monoclinic Ba3Ga3N5(100) slab (C2/c) | learned potential, on a structure that it relaxed and DFT didn't | MLIP adsorption energy of H (MLIP-relaxed structure, no DFT relaxation) -0.82 eV | MLIP adsorption energy of N2 at the MLIP-relaxed geometry, without DFT relaxation -0.20 eV | H adsorption energy minus N2 adsorption energy from a machine-learned potential (geometry optimised with that potential, not DFT) -0.62 eV
FeAl (P4/mmm), (101) surface, slab: large | learned potential, on a structure that it relaxed and DFT didn't | MLIP adsorption energy of H (MLIP-relaxed structure, no DFT relaxation) -0.19 eV | MLIP adsorption energy of CH3 at the MLIP-relaxed geometry, without DFT relaxation 0.83 eV | H adsorption energy minus CH3 adsorption energy from a machine-learned potential (geometry optimised with that potential, not DFT) -1.02 eV
orthorhombic Y3Ir3Al(010) slab (Cmcm) | learned potential, on a structure that it relaxed and DFT didn't | MLIP adsorption energy of H (MLIP-relaxed structure, no DFT relaxation) -0.91 eV
Ba2RuO3 (Immm), (001) surface, slab: large | learned potential, on a structure that it relaxed and DFT didn't | MLIP adsorption energy of H (MLIP-relaxed structure, no DFT relaxation) -0.04 eV | MLIP adsorption energy of CH3 at the MLIP-relaxed geometry, without DFT relaxation 1.22 eV | H adsorption energy minus CH3 adsorption energy from a machine-learned potential (geometry optimised with that potential, not DFT) -1.26 eV
hexagonal Nb2Mn3Co(10-10) slab (P63/mmc), slab: large | learned potential, on a structure that it relaxed and DFT didn't | MLIP adsorption energy of H (MLIP-relaxed structure, no DFT relaxation) -0.89 eV | MLIP adsorption energy of N (MLIP-relaxed structure, no DFT relaxation) -1.97 eV | E_ads(H) − E_ads(N) from an MLIP (MLIP-relaxed structure, no DFT relaxation) 1.08 eV
Cu2FeGeSe4 (I-42m), (102) surface, slab: large | learned potential, on a structure that it relaxed and DFT didn't | MLIP adsorption energy of H (MLIP-relaxed structure, no DFT relaxation) -0.49 eV
MnPdGe (P-62m), (10-11) surface | learned potential, on a structure that it relaxed and DFT didn't | MLIP adsorption energy of H (MLIP-relaxed structure, no DFT relaxation) -0.21 eV
orthorhombic SrNi10Sb6(210) slab (Pnma), slab: large | learned potential, on a structure that it relaxed and DFT didn't | MLIP adsorption energy of H (MLIP-relaxed structure, no DFT relaxation) -0.727 eV